Calculated properties

VFeCoAu (Pmmm, no. 47) by LDA (remark: doubtful) → net moment 0.23 μB/atom